Benchmark for Be17Hf2 (R-3m)

Lattice constant a. Calculations give 7.467 Å with DFT-r2SCAN. In the lab it is 7.494 Å (Nb2Be17 type).

Lattice constant c. Calculations give 10.89 Å with DFT-r2SCAN. Experiment gives 10.93 Å (Nb2Be17 type).

Density. Calculations give 4.83 g/cm³ with DFT-r2SCAN. Measurements give 4.78 g/cm³ (rhombohedral, X-ray density).